Formula  Symmetry  Case  Theory  Result  expt.
Pb2SSe  P4/nmm  -  rev-vdW-DF2  density 7.808 g/cm^3; mean nearest-neighbour distance 2.989 Å; lattice parameter a 4.287 Å; unit cell dimension c 12.16 Å; ⟨d⟩ from the Pb site to its 3 NNs 3.015 Å  -
Pb₂AlNbO₆  P4/mmm  -  DFT (PBEsol)  density 8.632 g/cm^3; mean nearest-neighbour distance 2.082 Å; lattice parameter a 3.942 Å; unit cell dimension c 7.801 Å; ⟨d⟩ from the Al site to its 6 NNs 1.955 Å  -
NbMoCo₄  F-43m  -3.6% biaxial strain parallel to (001)  DFT (PBEsol)  density 10.25 g/cm^3; mean nearest-neighbour distance 2.373 Å; minimum first-shell coordination distance d_min of Nb 2.652 Å; longest Nb bond length in the first coordination shell 2.820 Å; strain along the (001) plane normal 3.859 %  -
CaMnOS  Pmmm  -  DFT (PBE)  density 3.382 g/cm^3; mean nearest-neighbour distance 2.254 Å; lattice parameter a 3.778 Å; b 3.925 Å; unit cell dimension c 4.736 Å; ⟨d⟩ from the Mn site to its 4 NNs 2.165 Å  -
Ba2Pd4PSi3  P4mm  -  DFT (PBE)  density 6.713 g/cm^3; mean nearest-neighbour distance 2.694 Å; lattice parameter a 4.437 Å; unit cell dimension c 10.25 Å; ⟨d⟩ from the Si site to its 5 NNs 2.548 Å  -
Zn2SSe  P-4m2  -  DFT (PBE)  density 4.603 g/cm^3; mean nearest-neighbour distance 2.399 Å; lattice parameter a 3.951 Å; unit cell dimension c 5.588 Å; minimum distance from Zn to any other atom 2.378 Å  -
SiC  P63/mmc  -  DFT-LDA  density 4.075 g/cm^3; mean nearest-neighbour distance 2.014 Å; lattice parameter a 2.833 Å; unit cell dimension c 4.702 Å; minimum distance from Si to any other atom 2.014 Å  SiC (6H, P63mc): density = 3.21 g/cm³
AgPb  Pm-3m  -  DFT (PBE)  density 10.70 g/cm^3; mean nearest-neighbour distance 3.167 Å; lattice parameter a 3.657 Å; ⟨d⟩ from the Ag site to its 8 NNs 3.167 Å  -
BaAl2HfO6  I-42m  -  DFT (PBEsol)  density 7.209 g/cm^3; mean nearest-neighbour distance 2.019 Å; lattice parameter a 5.310 Å; unit cell dimension c 7.610 Å; ⟨d⟩ from the Hf site to its 4 NNs 2.108 Å  -
SmYAu₂Bi₄  P4mm  -  DFT (PBEsol)  density 11.90 g/cm^3; mean nearest-neighbour distance 3.097 Å; lattice parameter a 4.626 Å; unit cell dimension c 9.578 Å; ⟨d⟩ from the Sm site to its 12 NNs 3.341 Å  -
Y₂FeAl₃  R-3m  -  DFT (PBE)  density 4.517 g/cm^3; mean nearest-neighbour distance 2.851 Å; lattice parameter a 5.532 Å; unit cell dimension c 13.09 Å; ⟨d⟩ from the Y site to its 16 NNs 3.243 Å  -
LiRu6P4  P-6m2  -  DFT (PBE)  density 8.160 g/cm^3; mean nearest-neighbour distance 2.409 Å; lattice parameter a 7.064 Å; unit cell dimension c 3.471 Å; average first-shell bond length around the Ru site 2.563 Å  -
NiSn8Sb  C222  -  DFT (PBEsol)  density 7.397 g/cm^3; mean nearest-neighbour distance 2.734 Å; lattice parameter a 6.547 Å; b 11.33 Å; unit cell dimension c 6.842 Å; ⟨d⟩ from the Ni site to its 8 NNs 2.696 Å  -
pyrochlore cadmium pyrotantalate  -  +3% biaxial strain parallel to (001)  DFT (PBEsol)  density 7.985 g/cm^3; mean nearest-neighbour distance 2.062 Å; minimum first-shell coordination distance d_min of O 1.971 Å; longest O bond length in the first coordination shell 2.278 Å; strain along the (001) plane normal -2.416 %  -
Ge₃SiO₈  Immm  -  DFT (PBE)  density 5.556 g/cm^3; mean nearest-neighbour distance 1.856 Å; lattice parameter a 6.244 Å; b 6.277 Å; unit cell dimension c 11.41 Å  -
cubic strontium stannate  -  -  DFT (PBE)  density 6.119 g/cm^3; mean nearest-neighbour distance 2.221 Å; lattice parameter a 4.102 Å; ⟨d⟩ from the Sn site to its 6 NNs 2.051 Å  SrSnO3 (perovskite, Pnma): density = 6.434 g/cm³ (from unit-cell volume)
ScAlO3  Cm  -  DFT (PBE)  density 3.684 g/cm^3; mean nearest-neighbour distance 1.889 Å; lattice parameter a 11.96 Å; b 3.130 Å; unit cell dimension c 5.800 Å; angle between the a and c axes of the conventional cell 95.03 deg  ScAlO3 (perovskite, Pnma): density = 4.28 g/cm³
InGa₂SbAs₂  P3m1  -  DFT-LDA  density 5.634 g/cm^3; mean nearest-neighbour distance 2.509 Å; lattice parameter a 4.179 Å; unit cell dimension c 10.25 Å; ⟨d⟩ from the Sb site to its 4 NNs 2.595 Å  -
PbSnAs₂  R3m  -  PBE+D3(BJ)  density 5.852 g/cm^3; mean nearest-neighbour distance 2.668 Å; lattice parameter a 4.176 Å; unit cell dimension c 26.81 Å; average first-shell bond length around the As site 2.718 Å  -
Pb₂CrSe₂Te  P3m1  -  DFT (PBEsol)  density 8.152 g/cm^3; mean nearest-neighbour distance 2.804 Å; lattice parameter a 3.898 Å; unit cell dimension c 11.64 Å; ⟨d⟩ from the Cr site to its 6 NNs 2.642 Å  -
Cd₄SnSiO₈  F-43m  -  DFT (PBE)  density 6.421 g/cm^3; mean nearest-neighbour distance 1.965 Å; lattice parameter a 9.083 Å; ⟨d⟩ from the Cd site to its 6 NNs 2.352 Å  -
InGa₃O₆  R-3  R-3-ordered, unlike-pair fraction 50%  DFT (PBE)  density 6.444 g/cm^3; mean nearest-neighbour distance 1.980 Å; lattice parameter a 5.187 Å; unit cell dimension c 27.87 Å  -
Ag₉InSn₂  P2  -  DFT (PBEsol)  density 10.12 g/cm^3; lattice parameter a 5.690 Å; b 5.086 Å; unit cell dimension c 7.557 Å; angle between the a and c axes of the conventional cell 97.17 deg; ⟨d⟩ from the Ag site to its 12 NNs 2.944 Å  -
Sr2TiZrO6  I4/m  -  DFT (PBEsol)  density 5.340 g/cm^3; mean nearest-neighbour distance 2.099 Å; lattice parameter a 5.619 Å; unit cell dimension c 8.084 Å; ⟨d⟩ from the Zr site to its 6 NNs 2.078 Å  -
HgBa₂Ca₂Zn₃O₈  P4/mmm  -  DFT (PBEsol)  density 6.100 g/cm^3; mean nearest-neighbour distance 2.137 Å; lattice parameter a 3.953 Å; unit cell dimension c 15.32 Å; ⟨d⟩ from the Zn site to its 4 NNs 1.978 Å  -
calcium hydride (CaH₂)  P4/nmm  pressure: 16 GPa  DFT (PBE)  density 2.438 g/cm^3; mean nearest-neighbour distance 2.130 Å; minimum distance from Ca to any other atom 2.089 Å  CaH2 (distorted PbCl2 type, Pnma) at ambient pressure: density = 1.9 g/cm³
CdIn  R-3m  -  DFT (PBE)  density 7.445 g/cm^3; mean nearest-neighbour distance 3.253 Å; lattice parameter a 3.253 Å; unit cell dimension c 16.59 Å; minimum distance from In to any other atom 3.253 Å  -
Pb2HfTaO6  P4/mmm  -  DFT (PBEsol)  density 10.66 g/cm^3; mean nearest-neighbour distance 2.188 Å; lattice parameter a 4.079 Å; unit cell dimension c 8.144 Å; ⟨d⟩ from the Ta site to its 6 NNs 2.022 Å  -
K₆TaNbSe₁₆  C2  -  DFT (PBE)  density 3.859 g/cm^3; mean nearest-neighbour distance 2.654 Å; lattice parameter a 13.43 Å; b 8.595 Å; unit cell dimension c 13.44 Å; angle between the a and c axes of the conventional cell 100.5 deg  -
TiRuNiIr  P4mm  -  DFT (PBEsol)  density 12.48 g/cm^3; mean nearest-neighbour distance 2.548 Å; lattice parameter a 3.103 Å; unit cell dimension c 5.523 Å; ⟨d⟩ from the Ir site to its 14 NNs 2.772 Å  -
YInAlN₃  P3m1  -  DFT (PBE)  density 6.247 g/cm^3; mean nearest-neighbour distance 2.256 Å; lattice parameter a 3.263 Å; unit cell dimension c 7.863 Å; ⟨d⟩ from the In site to its 6 NNs 2.347 Å  -
Sr₂AgAuAs₂  P-6m2  -  DFT (PBE)  density 6.824 g/cm^3; mean nearest-neighbour distance 2.879 Å; lattice parameter a 4.550 Å; unit cell dimension c 8.550 Å; ⟨d⟩ from the As site to its 3 NNs 2.627 Å  -